{"formula": "pristine W(110)", "case": "ordered monolayer of the thiol C6HF5S (R-SH → RS* + ½ H2, R = pentafluorophenyl), 2.83 molecules per nm², 1 per cell", "xc": "r2SCAN+rVV10 on rev-vdW-DF2 geometries", "remark": "not checked against measurements", "work function of the uncoated surface [eV]": 5.02}
{"formula": "bare Ta(110)", "case": "ordered monolayer of the carboxylic acid C7HF5O2 (R-COOH → RCOO* + ½ H2, R = pentafluorophenyl), 4.35 molecules per nm², 2 per cell", "xc": "optB88-vdW on rev-vdW-DF2 geometries", "remark": "not checked against measurements; noisy by about 0.05 eV", "work function of the uncoated surface [eV]": 4.99}
{"formula": "pristine Ir(111)", "case": "ordered monolayer of the carboxylic acid C11H5F17O2 (R-COOH → RCOO* + ½ H2, R = 1H,1H,2H,2H-perfluorodecyl), 3.14 molecules per nm², 2 per cell", "xc": "optB88-vdW on rev-vdW-DF2 geometries", "remark": "not checked against measurements; noisy by about 0.05 eV", "work function of the uncoated surface [eV]": 5.78}
{"formula": "bare tetragonal W2N(001), of the β-Mo2N type", "case": "ordered monolayer of the amine C4H11N (R-NH2 → RNH2*, R = butyl), 5.46 molecules per nm², 1 per cell", "xc": "rev-vdW-DF2", "remark": "not checked against measurements", "work function of the uncoated surface [eV]": 4.23}